{"formula": "AlSbO4", "sg": "Cmmm, no. 65", "xc": "DFT (r2SCAN)", "hydrogenic acceptor level depth E_A − E_V [meV]": 270.71, "effective Bohr radius of a hydrogenic acceptor [Å]": 2.7, "shallow-donor binding energy in the hydrogenic effective-mass approximation [meV]": 49.86, "donor Bohr radius [Å]": 13.8, "static relative permittivity ε_r screening a point charge": 10.4}